compound	symmetry	functional	result
Pd8GaAl2	C2/m	r²SCAN	3p orbital population per Al atom (occupied states) 1.9; Al 3p-band center vs. EF (occupied states) -4.04 eV
V-Co-Ga compound V2Co9Ga	#123	r²SCAN	4p orbital population per Ga atom (occupied states) 2.7; Ga 4p-band center vs. EF (occupied states) -4.53 eV
titanium vanadium selenide TiVSe3	#148	r²SCAN	3d orbital population per Ti atom (occupied states) 2.7; Ti 3d-band center vs. VBM (occupied states) -2.96 eV; 3d orbital population per V atom (occupied states) 3.8; V 3d-band center vs. VBM (occupied states) -1.58 eV; 4p orbital population per Se atom (occupied states) 4.6; Se 4p-band center vs. VBM (occupied states) -3.38 eV
LaYRh4	F-43m	r²SCAN	5d orbital population per La atom (occupied states) 2.3; La 5d-band center vs. EF (occupied states) -2.63 eV; 4f orbital population per La atom (occupied states) 0.2; La 4f-band center vs. EF (occupied states) -1.90 eV; 4d orbital population per Y atom (occupied states) 2.0; Y 4d-band center vs. EF (occupied states) -2.57 eV
lithium europium germanide LiEu2Ge3	#58	r²SCAN	5d orbital population per Eu atom (occupied states) 1.6; Eu 5d-band center vs. EF (occupied states) -2.81 eV; 4f orbital population per Eu atom (occupied states) 6.8; Eu 4f-band center vs. EF (occupied states) -0.30 eV; 4s orbital population per Ge atom (occupied states) 1.3; Ge 4s-band center vs. EF (occupied states) -8.38 eV
Ag2TaSbO6	#225	r²SCAN	4d orbital population per Ag atom (occupied states) 10; Ag 4d-band center vs. VBM (occupied states) -1.21 eV; 5d orbital population per Ta atom (occupied states) 2.4; Ta 5d-band center vs. VBM (occupied states) -4.48 eV; 5s orbital population per Sb atom (occupied states) 0.6; Sb 5s-band center vs. VBM (occupied states) -8.85 eV
potassium europium fluoride K2EuF6	#71	r²SCAN	3p orbital population per K atom (occupied states) 6.0; K 3p-band center vs. VBM (occupied states) -9.13 eV; 5d orbital population per Eu atom (occupied states) 1.0; Eu 5d-band center vs. VBM (occupied states) -2.25 eV; 4f orbital population per Eu atom (occupied states) 5.9; Eu 4f-band center vs. VBM (occupied states) -1.54 eV
C2H4F7OSb	P21/c	r2SCAN+rVV10	5s orbital population per Sb atom (occupied states) 0.6; Sb 5s-band center vs. VBM (occupied states) -6.47 eV; 5p orbital population per Sb atom (occupied states) 0.8; Sb 5p-band center vs. VBM (occupied states) -3.34 eV; 1s orbital population per H atom (occupied states) 0.7; H 1s-band center vs. VBM (occupied states) -3.97 eV
C12H11ClN4O2	#2	r2SCAN+rVV10	2p orbital population per N atom (occupied states) 3.1; N 2p-band center vs. VBM (occupied states) -5.01 eV; 3p orbital population per Cl atom (occupied states) 5.1; Cl 3p-band center vs. VBM (occupied states) -3.22 eV
manganese vanadium oxide Mn2VO6	#136	r2SCAN+U	3d orbital population per Mn atom (occupied states) 4.7; Mn 3d-band center vs. VBM (occupied states) -4.90 eV; 3d orbital population per V atom (occupied states) 2.9; V 3d-band center vs. VBM (occupied states) -3.59 eV; 2p orbital population per O atom (occupied states) 4.9; O 2p-band center vs. VBM (occupied states) -3.87 eV
SrLa8Ir4	C2/m	r²SCAN	5d orbital population per La atom (occupied states) 2.1; La 5d-band center vs. EF (occupied states) -2.15 eV; 4f orbital population per La atom (occupied states) 0.2; La 4f-band center vs. EF (occupied states) -2.41 eV; 5d orbital population per Ir atom (occupied states) 8.0; Ir 5d-band center vs. EF (occupied states) -2.88 eV
Sr2Ru12P7	P-6	r²SCAN	4d orbital population per Ru atom (occupied states) 7.4; Ru 4d-band center vs. EF (occupied states) -2.66 eV; 3p orbital population per P atom (occupied states) 3.4; P 3p-band center vs. EF (occupied states) -5.05 eV
sodium osmium chloride NaOsCl6	#84	r2SCAN+rVV10	5d orbital population per Os atom (occupied states) 5.7; Os 5d-band center vs. VBM (occupied states) -3.63 eV; 3p orbital population per Cl atom (occupied states) 5.3; Cl 3p-band center vs. VBM (occupied states) -2.01 eV
CuS2	Pa-3	r²SCAN	3d orbital population per Cu atom (occupied states) 9.6; Cu 3d-band center vs. EF (occupied states) -2.73 eV; 3p orbital population per S atom (occupied states) 4.4; S 3p-band center vs. EF (occupied states) -4.45 eV
NaMgAuTe2	P2/c	r2SCAN+rVV10	5d orbital population per Au atom (occupied states) 9.8; Au 5d-band center vs. VBM (occupied states) -3.81 eV; 5s orbital population per Te atom (occupied states) 1.9; Te 5s-band center vs. VBM (occupied states) -10.86 eV; 5p orbital population per Te atom (occupied states) 5.0; Te 5p-band center vs. VBM (occupied states) -2.12 eV
Ba6SbI3Br2	#12	r2SCAN+rVV10	5p orbital population per Ba atom (occupied states) 6.0; Ba 5p-band center vs. EF (occupied states) -15.13 eV; 5s orbital population per Sb atom (occupied states) 1.8; Sb 5s-band center vs. EF (occupied states) -9.10 eV; 5p orbital population per Sb atom (occupied states) 4.9; Sb 5p-band center vs. EF (occupied states) -2.35 eV
C12H12N2S2	P21	r2SCAN+rVV10	2p orbital population per C atom (occupied states) 2.8; C 2p-band center vs. VBM (occupied states) -4.89 eV; 1s orbital population per H atom (occupied states) 0.7; H 1s-band center vs. VBM (occupied states) -5.89 eV; 2p orbital population per N atom (occupied states) 3.6; N 2p-band center vs. VBM (occupied states) -3.13 eV
manganese tantalum sulfide Mn2Ta9S6	#189	r²SCAN	3d orbital population per Mn atom (occupied states) 5.9; Mn 3d-band center vs. EF (occupied states) -2.14 eV; 5d orbital population per Ta atom (occupied states) 4.0; Ta 5d-band center vs. EF (occupied states) -3.03 eV; 3p orbital population per S atom (occupied states) 4.4; S 3p-band center vs. EF (occupied states) -5.12 eV
europium platinum silicide EuPtSi	#198	r²SCAN	5d orbital population per Eu atom (occupied states) 1.6; Eu 5d-band center vs. EF (occupied states) -2.99 eV; 4f orbital population per Eu atom (occupied states) 6.8; Eu 4f-band center vs. EF (occupied states) -0.27 eV; 5d orbital population per Pt atom (occupied states) 9.0; Pt 5d-band center vs. EF (occupied states) -4.03 eV
3R-LiTiS2	-	r²SCAN	3d orbital population per Ti atom (occupied states) 2.7; Ti 3d-band center vs. EF (occupied states) -3.17 eV; 3p orbital population per S atom (occupied states) 4.9; S 3p-band center vs. EF (occupied states) -4.17 eV
ordered Y3In1.5Al0.5	#11	r²SCAN	3p orbital population per Al atom (occupied states) 2.3; Al 3p-band center vs. EF (occupied states) -1.86 eV
β-Nb3Br8	-	r2SCAN+rVV10	4d orbital population per Nb atom (occupied states) 4.0; Nb 4d-band center vs. VBM (occupied states) -3.06 eV; 4p orbital population per Br atom (occupied states) 5.2; Br 4p-band center vs. VBM (occupied states) -4.28 eV
Mg-In-Bi compound Mg4In7Bi	#12	r²SCAN	5s orbital population per In atom (occupied states) 1.4; In 5s-band center vs. EF (occupied states) -4.99 eV; 5p orbital population per In atom (occupied states) 2.2; In 5p-band center vs. EF (occupied states) -3.24 eV; 6s orbital population per Bi atom (occupied states) 1.8; Bi 6s-band center vs. EF (occupied states) -10.81 eV
Mg-Ag-Ga compound MgAg2Ga3	#26	r²SCAN	4d orbital population per Ag atom (occupied states) 9.8; Ag 4d-band center vs. EF (occupied states) -5.50 eV; 4s orbital population per Ga atom (occupied states) 1.4; Ga 4s-band center vs. EF (occupied states) -6.03 eV; 4p orbital population per Ga atom (occupied states) 2.4; Ga 4p-band center vs. EF (occupied states) -3.67 eV